Within r²SCAN, NaMnAs (P4/nmm, #129) is found to have a Weiss temperature θ_W of -2430 K and a minimum magnon velocity v_min of 10 km s⁻¹.
CoMnO4 (C2/c, #15) was studied in r2SCAN+U, where its Weiss temperature θ_W equals 43 K.
Li2WF6 (P4_2/mnm, #136) was studied in r2SCAN+U, where its Weiss temperature θ_W equals 0.85 K.
Within r²SCAN, Co3Si (P6_3/mmc, #194) is found to have a Weiss temperature θ_W of 958 K.